Computed values

1. slab model of the orthorhombic Pca21 ZrO2 (100) surface (free-standing, 6 cation layers), polar axis c, 1×2 cell, bare, doped with 2 Y for Zr and 1 O vacancy per 51 Å² cell, dopants in the second cation layer: PBEsol on r²SCAN+rVV10 geometries (remark: not checked against measurements; the doped film is only metastable) E_sol (from bixbyite Y2O3, releasing m-ZrO2) 0.409 eV per Y, dopant-induced shift in the vacuum-level step ΔE_vac (dopant side minus far side) -0.37 eV